The vacancy-Y pair (V_Ca–Y_Ca) in fluorite calcium difluoride (charge -1, atom: F with 3 Ca at 2.25 Å, 2.6 Å from the defect) was studied in PBEsol ΔSCF on r²SCAN geometries (remark: such values missed their lab check, which had only other elements), where its core-level F 1s binding-energy shift (relative to the perfect crystal) equals -1.15 eV.

Within r²SCAN ΔSCF on r²SCAN+rVV10 geometries, an F atom (bonded to Mo; F-Mo 1.82 Å; one of 4 alike) of intact adsorbed MoF6 on fluorinated m-HfO2(-111) at a coverage of 18.3 F atoms nm⁻² (areal coverage of 0.76 per square nanometer) (remark: not checked against measurements; the surface is metastable, as it has a lower form; a bond of the surface opens; less sure, as electrons probably drifted into a level that the hole pulls down) is found to have a core-level F 1s binding-energy shift (relative to F bonded to Mo in gaseous MoF6) of -0.05 eV and a final-state (screening) part of the F 1s shift (relative to F bonded to Mo in gaseous MoF6) of -1.17 eV.

Within HSE06 ΔSCF on r²SCAN+rVV10 geometries, an F atom (bonded to S; F-S 1.60 Å) of intact adsorbed SF4 on clean α-Al2O3(0001) (areal coverage of 0.73 per square nanometer) (remark: not checked against measurements; partly dissociated, with a bond stretched by over 18%; at best metastable, as a reacted form is lower; less sure, as electrons probably drifted into a level that the hole pulls down) is found to have a core-level F 1s binding-energy shift (relative to F bonded to S in gaseous SF4, 1.56 Å from its heavy neighbour) of -2.40 eV.

An F atom (bonded to Al of the surface) of reacted hexafluorobutadiene (split into 2 × F (on Al) and C4F4 (on Al and Ni)) on bare NiAl(110) (coverage 1.08 per nm²) was studied in RPBE ΔSCF on r²SCAN+rVV10 geometries (remark: not checked against measurements; other products may be lower), where its core-level F 1s binding-energy shift (relative to F bonded to C in gaseous C4F6, F-C 1.31 Å, after adding the adsorbate-free surface's work function) equals -6.65 eV.

Within PBEsol ΔSCF on r²SCAN geometries, the vacancy-F pair (V_Si–F_O) in zirconium(IV) silicate (No. 141) (charge -3, atom: F with 2 Zr at 2.04 to 2.23 Å and 2 O at 2.41 to 2.59 Å, part of the defect) (remark: such values missed their lab check, which had only other elements) is found to have a core-level F 1s binding-energy shift (relative to F on O's site at charge +1) of -4.19 eV.

The In-F pair (In_Sn–F_O) in α-tin(II) oxide (charge 0, atom: F with 3 Sn at 2.32 to 2.36 Å, 1 In at 2.51 Å and 4 O at 2.62 to 2.71 Å, part of the defect) was studied in PBEsol ΔSCF on r²SCAN geometries (remark: such values missed their lab check, which had only other elements), where its core-level F 1s binding-energy shift (relative to F on O's site at charge +1) equals -0.37 eV.

An F atom (bonded to Pt of the surface; F-surface Pt 2.03 Å) of reacted ClF3 (split into ClF (on Pt) and 2 × F (on Pt)) on clean Pt(111) surface (areal coverage of 0.94 per square nanometer) was studied in PBEsol ΔSCF on r²SCAN+rVV10 geometries (remark: not checked against measurements; other products may be lower), where its core-level F 1s binding-energy shift (relative to F bonded to Cl in gaseous ClF3, a mean over 3 such atoms, after adding the adsorbate-free surface's work function) equals -5.21 eV.

An F atom (bonded to C; one of 2 alike) of intact adsorbed CHF3 on bare (0001) β-Si3N4 (areal coverage of 0.67 per square nanometer) was studied in PBEsol ΔSCF on r²SCAN+rVV10 geometries (remark: not checked against measurements; the surface is metastable, as it has a lower form; at best metastable, as a reacted form is lower; less sure, as electrons probably drifted into a level that the hole pulls down), where its core-level F 1s binding-energy shift (relative to F bonded to C in gaseous CHF3) equals 0.43 eV.

Within PBEsol ΔSCF on r²SCAN+rVV10 geometries, an F atom (bonded to C, and to Mo of the surface; one of 3 alike) of intact adsorbed hexafluorobutadiene on Mo(110), with half a layer of O in threefold hollows (2×1) (coverage 0.89 per nm²) (remark: not checked against measurements; a bond of the surface opens) is found to have a core-level F 1s binding-energy shift (relative to F bonded to C in gaseous C4F6, F-C 1.31 Å, after adding the adsorbate-free surface's work function) of -3.67 eV.

An F atom (in F2Si; bonded to Si; one of 2 alike) of reacted SiF2 (turned into CH3F2Si (with CH3 from the slab, on Si)) on SiO2(101) (α-cristobalite, OSiMe3: 2.4 nm⁻², OH: 2.4 nm⁻²) (areal coverage of 0.61 per square nanometer) was studied in r²SCAN ΔSCF on r²SCAN+rVV10 geometries (remark: not checked against measurements; one of several forms of this termination; other products may be lower), where its core-level F 1s binding-energy shift (relative to F bonded to Si in gaseous SiF2) equals -1.86 eV, its initial-state part of the F 1s shift (relative to F bonded to Si in gaseous SiF2) equals -0.93 eV and its final-state (screening) part of the F 1s shift (relative to F bonded to Si in gaseous SiF2) equals -0.93 eV.

Within HSE06 ΔSCF on r²SCAN+rVV10 geometries, an F atom (bonded to 2 Al of the surface) of reacted F2 (split into 2 × F (on Al)) on pristine AlN (10-10) facet (areal coverage of 1.08 per square nanometer) (remark: not checked against measurements; other products may be lower) is found to have a core-level F 1s binding-energy shift (relative to F bonded to F in gaseous F2) of -5.20 eV.

An F atom (in CF2; bonded to C; one of 2 alike) of reacted CF2 (inserted into a surface Si-Si bond) on F–Si(100)(2×1) with one Si–F bond per dimer atom (areal coverage of 0.85 per square nanometer) was studied in PBEsol ΔSCF on r²SCAN+rVV10 geometries (remark: not checked against measurements; other products may be lower), where its core-level F 1s binding-energy shift (relative to F bonded to C in gaseous CF2) equals -3.42 eV.

Within PBEsol ΔSCF on r²SCAN geometries, the Hf-F pair (Hf_Y–F_O) in cubic yttrium sesquioxide (charge 0, on the Y site with 6 O at 2.25 to 2.33 Å, atom: F with 4 Y at 2.28 to 2.44 Å and 5 O at 2.56 to 2.66 Å, part of the defect) (remark: such values missed their lab check, which had only other elements) is found to have a core-level F 1s binding-energy shift (relative to F on O's site at charge +1) of -1.47 eV.

Within RPBE ΔSCF on r²SCAN+rVV10 geometries, an F atom (bonded to C; one of 6 alike) of intact adsorbed hexafluorobutadiene on 0.25 ML O(hcp)/Ru(0001)-(2×2) (areal coverage of 0.99 per square nanometer) (remark: not checked against measurements; at best metastable, as a reacted form is lower; a bond of the surface opens) is found to have a core-level F 1s binding-energy shift (relative to F bonded to C in gaseous C4F6, a mean over 6 such atoms, after adding the adsorbate-free surface's work function) of -3.87 eV.

An F atom (in F5Mo; bonded to Mo, and to Zn of the surface; F-Mo 2.09 Å, F-surface Zn 1.94 Å) of reacted MoF6 (split into F5MoO (with O from the slab, on Zn) and F (on Zn)) on clean wz-ZnO(10-10) surface (areal coverage of 0.75 per square nanometer) was studied in r²SCAN ΔSCF on r²SCAN+rVV10 geometries (remark: not checked against measurements; other products may be lower), where its core-level F 1s binding-energy shift (relative to F bonded to Mo in gaseous MoF6) equals -3.41 eV, its initial-state part of the F 1s shift (relative to F bonded to Mo in gaseous MoF6) equals -2.58 eV and its final-state (screening) part of the F 1s shift (relative to F bonded to Mo in gaseous MoF6) equals -0.83 eV.

Within r²SCAN ΔSCF on r²SCAN+rVV10 geometries, an F atom (bonded to 2 In of the surface) of reacted F2 (split into 2 × F (on In)) on bixbyite In2O3 exposing an adsorbate-free (111) plane (areal coverage of 0.56 per square nanometer) (remark: not checked against measurements; other products may be lower) is found to have a core-level F 1s binding-energy shift (relative to F bonded to F in gaseous F2) of -7.89 eV, an initial-state part of the F 1s shift (relative to F bonded to F in gaseous F2) of -4.64 eV and a final-state (screening) part of the F 1s shift (relative to F bonded to F in gaseous F2) of -3.25 eV.

Within HSE06 ΔSCF on r²SCAN+rVV10 geometries, an F atom (bonded to Ge of the surface) of reacted NF3 (split into FN (on Ge and Si), F (on Si) and F (on Ge)) on Cl/Si0.5Ge0.5(100)-(2×1) with two Cl per dimer, one on each atom (areal coverage of 0.82 per square nanometer) (remark: not checked against measurements; one random arrangement of the alloy; other products may be lower) is found to have a core-level F 1s binding-energy shift (relative to F bonded to N in gaseous NF3) of -4.91 eV.

An F atom (in FN; bonded to N) of reacted NF3 (split into FN (on Cu) and 2 × F (on Cu)) on clean Cu(100) surface (areal coverage of 0.99 per square nanometer) was studied in PBEsol ΔSCF on r²SCAN+rVV10 geometries (remark: not checked against measurements; other products may be lower), where its core-level F 1s binding-energy shift (relative to F bonded to N in gaseous NF3, after adding the adsorbate-free surface's work function) equals -6.36 eV.

Within PBEsol ΔSCF on r²SCAN+rVV10 geometries, an F atom (bonded to C; one of 3 alike) of intact adsorbed CF3COOH on clean Co(0001) surface (areal coverage of 1.19 per square nanometer) (remark: not checked against measurements) is found to have a core-level F 1s binding-energy shift (relative to F bonded to C in gaseous CF3COOH, after adding the adsorbate-free surface's work function) of -1.94 eV.

An F atom (bonded to C; one of 2 alike) of intact adsorbed hexafluorobutadiene on hydroxylated monoclinic ZrO2(-111), with 4.5 bridging OH per nm² (coverage 0.75 per nm²) was studied in HSE06 ΔSCF on r²SCAN+rVV10 geometries (remark: not checked against measurements), where its core-level F 1s binding-energy shift (relative to F bonded to C in gaseous C4F6, F-C 1.31 Å) equals -1.74 eV.